First-principles data

According to optB88-vdW//r²SCAN+rVV10, the reaction Ru(tmm)(CO)3 → Ru(tmm)(CO)3* (between the inhibitors; Ru(tmm)(CO)3 = tricarbonyl(trimethylenemethane)ruthenium) at a full inhibitor layer of (dimethylamino)trimethylsilane (bound by SiMe3(NMe2) → SiC5H14N* + ½ H2; 2.0 per nm²) on bare Mo(110) (1.54 nm² cell) (remark: not checked against measurements; the inhibitors move aside, over an unknown barrier; the top may be a constrained point on the way into the layer) has an ETS relative to the separated reactants of 0.28 eV.
At the r²SCAN+rVV10 level, SiH4 adsorbed on GaN(0001), with three F for every four top Ga atoms (coverage 0.95 per nm², intact) (remark: the slab has an unscreened polarization field; at best metastable, as a reacted form is lower in r2SCAN+rVV10; a bond of the surface opens) shows a length of the shortest adsorbate-to-surface H-Ga bond of 1.76 angstrom and a largest Δr(Si–H) upon adsorption of 0.067 angstrom.
According to binary-encounter-Bethe (BEB) theory on Hartree-Fock orbitals with an ωB97M-V threshold, gaseous W(OH)2 (name: dihydroxotungsten) (remark: not checked against measurements; Hartree-Fock's electronic state may differ from DFT's; a ground state's spin is unsure) has an electron-impact TICS at 8 eV of 0.147 Å², an electron-impact TICS at 10 eV of 0.669 Å², an electron-impact TICS at 12 eV of 1.38 Å², an electron-impact TICS at 15 eV of 2.36 Å², an electron-impact TICS at 20 eV of 4.17 Å² and an electron-impact TICS at 30 eV of 6.58 Å².
According to optB88-vdW//rev-vdW-DF2, the elementary step CH3C(C)C(CH3)CHO* + * → CH3C(C)C(CH3)CO* + H* on Ru(10-15) (remark: the same calculation in rev-vdW-DF2 missed its lab check) has an activation barrier relative to the adsorbed reactant of 0.62 eV.
According to B3LYP-D4/C-PCM with no outer waters, [Pd(NH3)3(OH)]⁺(aq) (square planar, S = 0) has a shortest bond length from Pd to ammonia of 2.064 Å, a longest bond length from Pd to ammonia of 2.076 Å and a Pd–OH bond length of 2.006 angstrom.
According to RPBE//rev-vdW-DF2, the reaction Rh(cod)Cp(g) + 35/2 H2(g) → Rh(s) + 13 CH4(g) (cod: 1,5-cyclooctadiene) (remark: this method missed its lab check, putting depositions too far uphill) has a ΔEel for the reaction of -15.84 eV, a Gibbs free energy of reaction at 200 °C and 1 bar partial pressure of each gas of -11.15 eV, a Gibbs free energy of reaction at 300 °C and 1 bar partial pressure of each gas of -10.70 eV and a Gibbs free energy of reaction at 400 °C and 1 bar partial pressure of each gas of -10.18 eV.
According to HSE06 on r²SCAN geometries, an ordered alloy with Ge on 1 of 8 Si sites in Si in Fd-3m (neutral Si7Ge cell of symmetry P-43m, in shear on (111) along [11-2], other stresses relaxed) (remark: on a coarse k-mesh that may miss the band edges) has a bandgap between the highest occupied and lowest unoccupied states at the maximum of the r2SCAN stress–strain curve (zero if the guest species contributes free carriers) of 0.00 eV.
At the scalar-relativistic ωB97M-V level, an isolated system of one neutral chromium atom and one neutral gold atom (collision: head-on, energy: CM frame, electronic state: lowest found) (remark: not checked against measurements) shows a r_min(E = 1 eV) of 1.919 angstrom, a r_min(E = 3 eV) of 1.814 angstrom, a r_min(E = 10 eV) of 1.614 angstrom, a r_min(E = 30 eV) of 1.379 angstrom, a r_min(E = 100 eV) of 1.099 angstrom and a r_min(E = 300 eV) of 0.868 angstrom.
According to rev-vdW-DF2, a single N-for-Ti substitution 1.0 Å under the terminating Si plane of C54 TiSi2(111) (a < b < c setting, N relaxes off-site) (remark: this method missed its lab check on pure metals; the clean surface is partly reconstructed) has a formation energy of substitutional N at the Ti site relative to NH3(g) − 3/2 H2(g) and Ti(s) of 2.14 eV and a solute segregation energy (zero at the corresponding site 4.7 Å deep, negative where this site is more stable) of -2.11 eV.
According to r²SCAN+rVV10, a polar Pca2_1 Hf0.5Zr0.5O2(111) slab between the (0001) faces of two ruthenium electrodes shorted together (6 cation planes thick, ordered alloy, hcp Ru strained to fit the film, abrupt single-domain model, polarization counted from cubic fluorite, with 1/4 O removed for each outermost cation at its top interface, polarized away from the top interface) (remark: not checked against measurements; includes any change in the interface's reconstruction) has a formation energy of the O-deficient interface from the stoichiometric one, referenced to O2 at 0 K without correction of 3.85 eV per O removed.
According to B2GP-PLYP-D3(BJ)//ωB97X-D3(BJ), gaseous HfH⁻ (triplet, anion of: hafnium monohydride) (remark: the singlet is spin-contaminated, so the true gap is probably about twice this) has a ΔE_elec(singlet − triplet) of 0.11 eV.
At the ωB97M-V//ωB97X-D3(BJ) level, the gas-phase dissociative ionization e⁻ + AlMe3(NH3) → AlMe2(NH3) + CH3⁺ + 2 e⁻ (remark: not checked against measurements) shows a thermochemical threshold at 0 K of 13.53 eV.
At the RPBE//rev-vdW-DF2 level, the Mo(HBr)N adsorbate on the mixed molybdenum/nitrogen termination of beta-Mo2N(001) (remark: the same calculation in rev-vdW-DF2 missed its lab check) shows an E_form using solid Mo and HBr, NH3 and H2 gases as references of 1.38 eV.
According to HSE06-D3(BJ)//r²SCAN+rVV10, the reaction P (second layer) + Si (top layer) → P (top layer) + Si (second layer) (direct exchange between the top two layers; the two bonded atoms swap places directly, with no adatom or vacancy to help) on clean Si(001)-2×1, strained by +1.5% in its plane (2.44 nm² cell) (remark: not checked against measurements; a bare dimer is flat rather than buckled in some state; a higher saddle may lie on the way; its electronic state is in doubt; on this stretched face a flat dimer may be lower) has an Ea of 1.61 eV, an activation energy of the reverse reaction of 2.31 eV and an energetic span of the reaction path (largest rise from any state to a later one) of 1.63 eV.
At the GGA-PBEsol level, monoclinic (P21/c) HfO2 with Y on 18.8% of the cation sites and compensating vacancies on 4.69% of the O sites (stress-free, one quasi-random Hf26Y6O61 cell) shows a pseudocubic lattice parameter, shortest axis of 5.172 angstrom, a length of the middle pseudocubic axis of 5.197 angstrom and a length of the longest pseudocubic cell edge of 5.313 angstrom.
According to PBEsol + Landauer transport, oxygen at the Σ13 (320) symmetric tilt boundary about the [001] axis in fcc copper (interstitial solute, N/A = 1.45 nm⁻²) (remark: the same calculation in r2SCAN missed its lab check on pure metals' clean boundaries; may not be converged) has a solute-induced increase in specific grain boundary resistance of 0.163 fΩ m², a RA product of 0.278 fΩ m², an average electron reflection coefficient of 24.5 % and a Landauer conductance divided by cross-sectional area of 0.8803 ×10¹⁵ S/m².
According to r²SCAN on r²SCAN+rVV10 geometries, a Mo atom (bonded to O and 4 Cl, and to O of the surface) of intact adsorbed MoOCl4 on amorphous Al2O3 with 7.2 OH per nm² (coverage 0.90 per nm²) (remark: one small patch, and a learned potential made the glass; the surface is metastable, as it has a lower form; less sure, as electrons probably drifted into a level that the hole pulls down) has a Bader atomic charge q(Mo) in the core-hole final state, hole charge counted of 2.06 e and a gain in QTAIM electron population of the adsorbate due to the core hole (exaggerates the charge transfer) of 0.42.
At the GGA-PBEsol level, the band of the symmetric N-H stretch of hydrogen-bonded NH2 bonded to Si (one mode per cell) at the reacting site before the step N-MoF5* + N2H4 → N-MoF4(NHNH2)* + HF (earlier: MoF6 binds at N-H and loses F as HF; one surface proton had also moved) on (0001)-oriented β-Si3N4 with 6.0 NH2 and 6.0 NH surface species per nm² (1.5 nm² surface cell) (remark: not checked against measurements; rough, from few k-points) shows an infrared intensity per cell, sum of the two in-plane polarizations of 330 km/mol.
At the r²SCAN level, a molecule of O2 occupying an interstice of a low-density amorphous InGaZnO4 network (mass density 5.53 g/cm³) (at a void-edge site hosting molecular O2 (S = 1) at q = 0, neither O coordinated to a metal) (remark: a learned potential made the glass; not checked against measurements, and a related check on crystals missed; one site in one model; in a larger cell the conduction band may take its electrons; includes a lasting rearrangement of the glass) shows a trap depth Ec − Et (0/2−) of -0.09 eV.
At the LAK level, Li2AgSn in F-43m (remark: not checked against measurements) shows a SF, summed over both spins of 25.1 Å⁻², a vF (Fermi-surface average) of 11.1 ×10⁵ m/s and an electronic density of states at the Fermi energy, N(EF) of 0.252 states/(eV atom).
According to ωB97M(2)//PBE0-D3(BJ), the gas-phase reaction Mo(CO)5(thf) → Mo(CO)5 + THF (thf: tetrahydrofuran) (remark: this method missed its lab check) has a BDE at 298 K of 112.2 kJ/mol.
At the r²SCAN level, the 11 non-hydroxyl O atoms (those within 4 Å of the defect) at interstitial H (charge +1; as a hydroxyl; nearest metals In at 2.5 Å, In at 2.6 Å, Ga at 2.6 Å, In at 2.6 Å and In at 2.7 Å) in amorphous InGaO_x (In/Ga = 2/1) (remark: not checked against measurements; a learned potential made the glass; without the cell's charged background, about 0.2 eV higher per unit of positive charge) shows an initial-state contribution to the mean oxygen 1s binding-energy shift from the same atoms in the absence of the defect of 0.15 eV.
According to CCSD(T)//ωB97X-D3(BJ), gaseous SbH2(iPr) (name: dihydrido(isopropyl)antimony) (remark: not checked against measurements; the ion is at best metastable) has an adiabatic electron affinity of -0.62 eV and an anion VDE of 0.44 eV.
According to r²SCAN, interstitial Cr in C in Fd-3m has a QTAIM charge of the Cr atom with the defect in the +2 charge state of 1.22 e, a QTAIM charge of the Cr atom with the defect in the +1 charge state of 1.20 e, a QTAIM charge of the Cr atom with the defect in the 0 charge state of 1.13 e and a QTAIM charge of the Cr atom with the defect in the -1 charge state of 1.10 e.